Formula & Space group & Theory & Remark & Result \\
\hline
monoclinic Y$_2$MgRh$_2$ & C2/c & r²SCAN & - & number of electrons in occupied 4d states per Y atom 2.0; occupied Y 4d band center relative to the Fermi level -2.20 eV; number of electrons in occupied 4d states per Rh atom 8.6; occupied Rh 4d band center relative to the Fermi level -2.35 eV \\
monoclinic Hg$_2$InBi$_5$ & Cm & r2SCAN+rVV10 & - & modulus of rigidity 7.6 GPa; Young's modulus 21.4 GPa; Poisson coefficient 0.41; ρ 10.8 g cm⁻³; bulk modulus B 37.4 GPa; universal elastic anisotropy (A$_U$) 1.2 \\
rhombohedral Li$_2$MnBr$_6$ & R-3 & r2SCAN+U+rVV10 shifted to the HSE06 gap & - & refractive index n (λ → ∞) 2.52; electronic dielectric constant 6.35; real refractive index (589 nm) 1.96; long-wavelength birefringence 0.033; birefringence at 589 nm 0.156; E$_{onset}$ (direct absorption, α = 1/μm) 1.44 eV \\
cubic LiTl$_2$MoF$_6$ & Fm-3m & r2SCAN+U & - & average Bader volume per Li atom 3.2 Å3; average Bader volume per Tl atom 24.9 Å3; average Bader volume per Mo atom 12.1 Å3; average Bader volume per F atom 13.5 Å3 \\
monoclinic MnPSe$_3$ & C2/m & r2SCAN+rVV10 & - & bulk-to-shear modulus ratio 1.74; compressional wave velocity 3.38 km/s; shear sound velocity 1.93 km/s; average sound speed v$_{avg}$ 2.14 km/s; T$_D$ 222 K; κ$_{ph}$,min 0.49 W/m-K \\
tetragonal LaRuRh$_2$B & P4/mmm & r²SCAN & metallic, and in good metals electrons carry most of the heat & Wiedemann–Franz estimate of κ$_e$ at room temperature 35 W/m-K; bulk-to-shear modulus ratio 2.25; compressional wave velocity 5.40 km/s; shear sound velocity 2.85 km/s; average sound speed v$_{avg}$ 3.19 km/s; T$_D$ 381 K; κ$_{ph}$,min 1.0 W/m-K \\
monoclinic LiYO$_2$ & - & r2SCAN + spin-orbit coupling & - & valence-band spin splitting Δ$_v$ 0.00 meV; linear spin-splitting coefficient for holes 0.00 eV Å; conduction-electron spin splitting 0.00 meV; spin-splitting strength α in the conduction band 0.00 eV Å \\
Fr2TeS2 & Cmc21 & r2SCAN+rVV10 & - & effective mass of electrons 0.62 m₀ \\
MnGa2Te3S & P1 & r2SCAN+rVV10 & - & average spin moment m$_s$ per Mn site including the moments it induces 5 μB \\
orthorhombic Mg$_8$PdAu$_2$ & Immm & r²SCAN & - & E$_{form}$ -0.4 eV per atom \\
triclinic FeAlW$_2$O$_8$ & P-1 & r2SCAN+U & - & hole effective mass at 14° from the normal to the bc plane 6.6 m₀; effective mass of holes at an angle of 12° to [11−1] 20 m₀ \\
triclinic C$_9$H$_{12}$CuN$_4$O$_6$ & P-1 & r2SCAN+rVV10 & - & saturation magnetisation μ_0M_s 0.039 T \\